First-principles data

At the transition-state theory on optB88-vdW//r2SCAN+rVV10 level, the reaction RuCp2 → C10H9Ru* + H* (by C-H scission; RuCp2 = bis(cyclopentadienyl)ruthenium) at a full inhibitor layer of ethanol (bound by EtOH → C2H5O* + ½ H2; 5.7 per nm²), less one molecule per cell, on Ru(0001) (clean surface) (A = 1.57 nm², P = 10 Pa) (remark: not checked against measurements; assumes that the H is carried off; from a constrained structure, not a true saddle; the inhibitors move aside, over an unknown barrier; the top may be a constrained point on the way into the layer; with estimated vibrations) shows a log10 of the net rate per site in s⁻¹ at 150 °C, ignoring competing reactions of 1.9, a log10 of the net rate per site in s⁻¹ at 250 °C, ignoring competing reactions of 1.4 and a log10 of the net rate per site in s⁻¹ at 350 °C, ignoring competing reactions of 1.1. At the transition-state theory on r2SCAN+rVV10 level, the reaction O-H* + HfCpCl3 → O-Hf(C5H5)Cl2* + HCl (HfCpCl3 = trichloro(cyclopentadienyl)hafnium) at a full inhibitor layer of bis(dimethylamino)dimethylsilane (bound by SiMe2(NMe2)2 + H* → SiC4H12N* + C2H7N; 2.1 per nm²), less one molecule per cell, on amorphous SiO2 with 4.1 OH per nm² (1.45 nm² cell, gas at 10 Pa) (remark: not checked against measurements; one patch of a glass that a learned potential made; the reference layer relaxed to a lower form; the slab has a lower form; with estimated vibrations) shows a log10 of the net rate per site in s⁻¹ at 150 °C, ignoring competing reactions of -1.1, a log10 of the net rate per site in s⁻¹ at 250 °C, ignoring competing reactions of -1.2 and a log10 of the net rate per site in s⁻¹ at 350 °C, ignoring competing reactions of -1.2. At the transition-state theory on rev-vdW-DF2//r2SCAN+rVV10 level, the reaction MeSH → SMe* + H* (by S-H scission, opening one of the surface's Si-N bonds; MeSH = methanethiol) on amorphous Si3N4 film surface with NH2 and NH site densities of 4.3 and 4.3 nm⁻², respectively (A = 1.16 nm², P = 10 Pa) (remark: this method missed its lab check on sticking probabilities; its edge-sharing tetrahedra may be unusually reactive; one patch of a glass that a learned potential made; the product can fall back, so it assumes a further step that takes 1 s; the slab has a lower form; with estimated vibrations) shows a log10 of the net rate per site in s⁻¹ at 150 °C, ignoring competing reactions of -6.9, a log10 of the net rate per site in s⁻¹ at 250 °C, ignoring competing reactions of -7.9, a log10 of the net rate per site in s⁻¹ at 350 °C, ignoring competing reactions of -8.6 and a log10 of the net rate per site in s⁻¹ at 450 °C, ignoring competing reactions of -9.1. According to transition-state theory on rev-vdW-DF2//r2SCAN+rVV10, the reaction SiMe3(NMe2) → SiMe3* + NMe2* (SiMe3(NMe2) = (dimethylamino)trimethylsilane) on hydroxyl-covered wurtzite ZnO(0001) (bridging OH coverage 5.6 nm⁻²) (A = 1.08 nm², P = 10 Pa) (remark: this method missed its lab check on sticking probabilities; includes a rearrangement of the surface; other bonds change too; the polar slab has an unscreened field; the product can fall back, so it assumes a further step that takes 1 s; the saddle may be that of another motion) has a log10 of the net rate per site in s⁻¹ at 150 °C, ignoring competing reactions of -2.4, a log10 of the net rate per site in s⁻¹ at 250 °C, ignoring competing reactions of -2.6, a log10 of the net rate per site in s⁻¹ at 350 °C, ignoring competing reactions of -3.3 and a log10 of the net rate per site in s⁻¹ at 450 °C, ignoring competing reactions of -4.8. At the transition-state theory on rev-vdW-DF2//r2SCAN+rVV10 level, the reaction [C5H7O2]* + Hf(NMe2)4 → NMe2* + [C5H7O2]Hf(NMe2)3* (Hf(NMe2)4 = tetrakis(dimethylamido)hafnium) at a full inhibitor layer of acetylacetone (enol) (bound by Hacac → C5H7O2* + ½ H2; 3.3 per nm²), less one molecule per cell, on Mo(110) (clean surface) (A = 1.54 nm², P = 10 Pa) (remark: not checked against measurements; the product can fall back, so it assumes a further step that takes 1 s; the reference layer relaxed to a lower form; with estimated vibrations) shows a log10 of the net rate per site in s⁻¹ at 150 °C, ignoring competing reactions of -19.7, a log10 of the net rate per site in s⁻¹ at 250 °C, ignoring competing reactions of -19.6 and a log10 of the net rate per site in s⁻¹ at 350 °C, ignoring competing reactions of -19.5. At the transition-state theory on ωB97M-V//r2SCAN+rVV10 level, the reaction C3H9OSi* + H* → C3H10OSi at a full inhibitor layer of (diethylamino)trimethylsilane (bound by SiMe3(NEt2) + H* → SiC3H9* + C4H11N; 2.7 per nm²) on amorphous Al2O3 with 7.2×10¹⁴ OH/cm² (1.11 nm² periodic slab model) (remark: r2SCAN+rVV10 missed its lab check on layers' densities and losses; one patch of a glass that a learned potential made; the slab has a lower form) shows a log10 of the net rate per site in s⁻¹ at 150 °C, ignoring competing reactions of 2.4, a log10 of the net rate per site in s⁻¹ at 250 °C, ignoring competing reactions of 5.5, a log10 of the net rate per site in s⁻¹ at 350 °C, ignoring competing reactions of 7.6 and a log10 of the net rate per site in s⁻¹ at 450 °C, ignoring competing reactions of 9.1. According to transition-state theory on rev-vdW-DF2//r2SCAN+rVV10, the reaction O-H* + MoO2Cl2 → O-MoO2Cl* + HCl on hydroxylated (-111) surface of monoclinic HfO2 with terminal and bridging OH coverages of 2.3 and 2.3 nm⁻², respectively (A = 1.31 nm², P = 10 Pa) (remark: this method missed its lab check on sticking probabilities; a lower path may exist; with estimated vibrations) has a log10 of the net rate per site in s⁻¹ at 150 °C, ignoring competing reactions of 4.3, a log10 of the net rate per site in s⁻¹ at 250 °C, ignoring competing reactions of 4.2, a log10 of the net rate per site in s⁻¹ at 350 °C, ignoring competing reactions of 4.2 and a log10 of the net rate per site in s⁻¹ at 450 °C, ignoring competing reactions of 4.1. According to transition-state theory on r2SCAN+rVV10, the reaction HfCl4 → HfCl3* + Cl* at a full inhibitor layer of (dimethylamino)trimethylsilane (bound by SiMe3(NMe2) + H* → SiC3H9* + C2H7N; 2.5 per nm²), less one molecule per cell, on disordered RuO2 layer on Ru(0001), with 3.8 OH per nm² (a model of ruthenium's native oxide) (1.57 nm² cell, gas at 10 Pa) (remark: not checked against measurements; one patch of a glass that a learned potential made; the product can fall back, so it assumes a further step that takes 1 s; with estimated vibrations) has a log10 of the net rate per site in s⁻¹ at 150 °C, ignoring competing reactions of -5.6, a log10 of the net rate per site in s⁻¹ at 250 °C, ignoring competing reactions of -4.1 and a log10 of the net rate per site in s⁻¹ at 350 °C, ignoring competing reactions of -3.4. According to transition-state theory on optB88-vdW//r2SCAN+rVV10, the reaction O-[C4H12NSi]* + MoCl5 → O-MoCl4* + [C4H12NSi]Cl at a full inhibitor layer of bis(dimethylamino)dimethylsilane (bound by SiMe2(NMe2)2 + H* → SiC4H12N* + C2H7N; 1.4 per nm²) on model native oxide of Cu: Cu2O(100), bridging OH coverage 5.6 per nm² (A = 1.43 nm², P = 10 Pa) (remark: not checked against measurements; with estimated vibrations) has a log10 of the net rate per site in s⁻¹ at 250 °C, ignoring competing reactions of -6.2, a log10 of the net rate per site in s⁻¹ at 400 °C, ignoring competing reactions of -1.9 and a log10 of the net rate per site in s⁻¹ at 550 °C, ignoring competing reactions of -0.9. At the transition-state theory on optB88-vdW//r2SCAN+rVV10 level, the reaction [C2H3O2]* + MoCl5 → Cl* + [C2H3O2]MoCl4* at a full inhibitor layer of acetic acid (bound by AcOH + OH* → C2H3O2* + H2O; 4.5 per nm²), less one molecule per cell, on hydroxylated monoclinic ZrO2 (-111) surface with a bridging OH density of 4.5 nm⁻² (A = 1.33 nm², P = 10 Pa) (remark: not checked against measurements; from a constrained structure, not a true saddle; in the adsorbed product the ligand only bridges to the surface; the product can fall back, so it assumes a further step that takes 1 s; the true top may be higher; with estimated vibrations) shows a log10 of the net rate per site in s⁻¹ at 250 °C, ignoring competing reactions of -3.1, a log10 of the net rate per site in s⁻¹ at 400 °C, ignoring competing reactions of -5.5 and a log10 of the net rate per site in s⁻¹ at 550 °C, ignoring competing reactions of -7.0. At the transition-state theory on optB88-vdW//r2SCAN+rVV10 level, the reaction O-[C3H9Si]* + MoCl5 → O-MoCl4* + [C3H9Si]Cl at a full inhibitor layer of (dimethylamino)trimethylsilane (bound by SiMe3(NMe2) + H* → SiC3H9* + C2H7N; 3.9 per nm²), less one molecule per cell, on amorphous Ta2O5 with 4.7×10¹⁴ OH/cm² (A = 1.27 nm², P = 10 Pa) (remark: not checked against measurements; one patch of a glass that a learned potential made; the slab has a lower form; with estimated vibrations) shows a log10 of the net rate per site in s⁻¹ at 250 °C, ignoring competing reactions of -18.2, a log10 of the net rate per site in s⁻¹ at 400 °C, ignoring competing reactions of -14.1 and a log10 of the net rate per site in s⁻¹ at 550 °C, ignoring competing reactions of -11.5. At the transition-state theory on optB88-vdW//r2SCAN+rVV10 level, the reaction MoCl5 → MoCl4* + Cl* at a full inhibitor layer of acetic acid (bound by AcOH → C2H3O2* + ½ H2; 7.4 per nm²), less one molecule per cell, on W(110) (clean surface) (A = 1.48 nm², P = 10 Pa) (remark: not checked against measurements; a product has no bond to the surface, and might desorb; each molecule is taken to wait as the bound ion; the adsorbed precursor is ionized, so this holds only at about one per cell; the inhibitors move aside, over an unknown barrier; the product can fall back, so it assumes a further step that takes 1 s; with estimated vibrations) shows a log10 of the net rate per site in s⁻¹ at 250 °C, ignoring competing reactions of -4.1, a log10 of the net rate per site in s⁻¹ at 400 °C, ignoring competing reactions of -3.6 and a log10 of the net rate per site in s⁻¹ at 550 °C, ignoring competing reactions of -5.1. At the transition-state theory on optB88-vdW//r2SCAN+rVV10 level, the reaction SiCl4 → SiCl3* + Cl* (opening one of the surface's Si-Si bonds) on H-capped silicon (100)-(2×1) surface, one H on each atom of the dimers (A = 1.18 nm², P = 10 Pa) (remark: r2SCAN+rVV10 missed its lab check on sticking probabilities; other bonds change too; with estimated vibrations) shows a log10 of the net rate per site in s⁻¹ at 150 °C, ignoring competing reactions of -19.3, a log10 of the net rate per site in s⁻¹ at 250 °C, ignoring competing reactions of -15.5, a log10 of the net rate per site in s⁻¹ at 350 °C, ignoring competing reactions of -13.0 and a log10 of the net rate per site in s⁻¹ at 450 °C, ignoring competing reactions of -11.1. According to transition-state theory on ωB97M-V//r2SCAN+rVV10, the reaction N-H* + Hf(OiPr)4 → N-Hf(OiPr)3* + iPrOH (Hf(OiPr)4 = tetraisopropoxohafnium) on AlN(0001) with three NH2 and one NH3 per four surface Al atoms (A = 1.00 nm², P = 10 Pa) (remark: r2SCAN+rVV10 missed its lab check on sticking probabilities; a lower path may exist; crowded by its periodic images; the polar slab has an unscreened field) has a log10 of the net rate per site in s⁻¹ at 150 °C, ignoring competing reactions of 0.8, a log10 of the net rate per site in s⁻¹ at 250 °C, ignoring competing reactions of 0.3, a log10 of the net rate per site in s⁻¹ at 350 °C, ignoring competing reactions of -0.6 and a log10 of the net rate per site in s⁻¹ at 450 °C, ignoring competing reactions of -1.3. According to transition-state theory on rev-vdW-DF2//r2SCAN+rVV10, the reaction [CH3S]* + MoCl5 → Cl* + [CH3S]MoCl4 at a full inhibitor layer of methanethiol (bound by MeSH → CH3S* + ½ H2; 6.2 per nm²) on bare TiN(100) (1.78 nm² cell, gas at 10 Pa) (remark: not checked against measurements; from a constrained structure, not a true saddle; its electronic state is in doubt; other bonds change too; the adsorbed precursor is ionized, so this holds only at about one per cell; with estimated vibrations) has a log10 of the net rate per site in s⁻¹ at 250 °C, ignoring competing reactions of -2.0, a log10 of the net rate per site in s⁻¹ at 400 °C, ignoring competing reactions of -2.0 and a log10 of the net rate per site in s⁻¹ at 550 °C, ignoring competing reactions of -1.9. According to transition-state theory on optB88-vdW//r2SCAN+rVV10, the reaction [C4H10N]* + HfCp(NMe2)3 → NMe2* + [C4H10N]Hf(C5H5)(NMe2)2 (HfCp(NMe2)3 = (cyclopentadienyl)tris(dimethylamido)hafnium) at a full inhibitor layer of butylamine (bound by BuNH2 → C4H10N* + ½ H2; 6.1 per nm²) on bare Cu(111) (1.48 nm² cell, gas at 10 Pa) (remark: not checked against measurements; a surface atom is drawn up, over an unknown barrier; an inhibitor lifts off the surface, over an unknown barrier; from a constrained structure, not a true saddle; the final products' energy is unknown; with estimated vibrations) has a log10 of the net rate per site in s⁻¹ at 150 °C, ignoring competing reactions of -27.0, a log10 of the net rate per site in s⁻¹ at 250 °C, ignoring competing reactions of -22.4 and a log10 of the net rate per site in s⁻¹ at 350 °C, ignoring competing reactions of -19.2. According to transition-state theory on r2SCAN+rVV10, the reaction HfCp2Me2 → C12H15Hf* + H* (by C-H scission; HfCp2Me2 = bis(cyclopentadienyl)dimethylhafnium) on Pt(111) (clean surface) (A = 1.07 nm², P = 10 Pa) (remark: this method missed its lab check on sticking probabilities; a lower, reacted state exists; its electronic state is in doubt; with estimated vibrations) has a log10 of the net rate per site in s⁻¹ at 150 °C, ignoring competing reactions of 4.1, a log10 of the net rate per site in s⁻¹ at 250 °C, ignoring competing reactions of 4.1, a log10 of the net rate per site in s⁻¹ at 350 °C, ignoring competing reactions of 4.1 and a log10 of the net rate per site in s⁻¹ at 450 °C, ignoring competing reactions of 4.0. According to transition-state theory on HSE06-D3(BJ)//r2SCAN+rVV10, the reaction O-H* + MoOCl4 → O-MoCl4(OH)* on amorphous MoO3 with 4.1 × 10¹⁴ OH/cm² (model of Mo native oxide) (A = 1.46 nm², P = 10 Pa) (remark: r2SCAN+rVV10 missed its lab check on sticking probabilities; an upper limit; from a constrained structure, not a true saddle; one patch of a glass that a learned potential made; the product can fall back, so it assumes a further step that takes 1 s; with estimated vibrations) has a log10 of the net rate per site in s⁻¹ at 150 °C, ignoring competing reactions of -15.2, a log10 of the net rate per site in s⁻¹ at 250 °C, ignoring competing reactions of -14.9, a log10 of the net rate per site in s⁻¹ at 350 °C, ignoring competing reactions of -14.7 and a log10 of the net rate per site in s⁻¹ at 450 °C, ignoring competing reactions of -14.6.